thermal ALD of NiSi with a NiCl2 half-cycle followed by a SiH2I2 half-cycle on Ni/Si-terminated NiSi(010), axis setting b < a < c, doses: 10 Pa for 2 s then 100 Pa for 10 s, with 5 s purges | a mean-field microkinetic model on rev-vdW-DF2 (worse than guessing on published processes) (remark: this model missed its lab check; growth may be false or begin too cold, as the functionals may put it too far downhill; growth from the precursor alone may be false; some by-products' volatility is assumed; saturation is unsure, as dense layers rebuild the surface; by-products leave only because the model's crowding weakens their binding; self-limited growth; the amount may depend on the film's assumed reach; the deposit may be partly another silicide or the metal; growth that counts as self-limited may still rise with the dose) | net Ni gain per ALD cycle at a substrate temperature of 300 °C 29 atoms/nm² | net Si gain per ALD cycle at a substrate temperature of 300 °C 34 atoms/nm²
thermal atomic layer deposition of NiAl from sequential pulses of Ni(acac)2 and Al(C2H5)3 on the Al/Ni-terminated NiAl(110) surface, doses: 10 Pa for 2 s then 100 Pa for 10 s, with 5 s purges, acac: acetylacetonate | a mean-field microkinetic model on optB88-vdW//rev-vdW-DF2 (worse than guessing on published processes) (remark: this model missed its lab check; the model has no sink for the precursor's carbon, so any that stays limits growth; self-limited growth, off the film's composition, with solid C favoured; not yet steady) | net Ni gain per ALD cycle at a substrate temperature of 100 °C 0.42 atoms/nm²
thermal atomic layer deposition of Ni2Si on the Ni-terminated (100) surface of δ-Ni2Si (lattice parameters b < a < c) by sequential exposure to Ni(PF3)4 and SiH3CH3, doses: 10 Pa for 2 s then 100 Pa for 10 s, with 5 s purges | a mean-field microkinetic model on r2SCAN+rVV10//rev-vdW-DF2 (worse than guessing on published processes) (remark: this model missed its lab check; growth from the precursor alone may be false; saturation is unsure, as dense layers rebuild the surface; unlimited, CVD-like growth from an endless supply of gas, off the film's composition, with solid C favoured; the precursor alone deposits more if its residues can form a compound; not yet steady) | net Ni gain per ALD cycle at a substrate temperature of 400 °C 0.74 atoms/nm² | net Si gain per ALD cycle at a substrate temperature of 400 °C 1.5 atoms/nm²
thermal ALD of Ni on Ni(111) from Ni(acac)2, then O3, doses: 10 Pa for 2 s then 100 Pa for 10 s, with 5 s purges, acac: acetylacetonate | a mean-field microkinetic model on rev-vdW-DF2 (worse than guessing on published processes) (remark: this model missed its lab check; the growth of metal is probably false, as such processes give oxides; may miss an oxide, with no Hubbard U; the model has no sink for the precursor's carbon, so any that stays limits growth; saturation is unsure, as dense layers rebuild the surface; self-limited growth) | net Ni gain per ALD cycle at a substrate temperature of 200 °C 1.3 atoms/nm² | net Ni gain per ALD cycle at a substrate temperature of 300 °C 1.8 atoms/nm² | net Ni gain per ALD cycle at a substrate temperature of 400 °C 2.6 atoms/nm²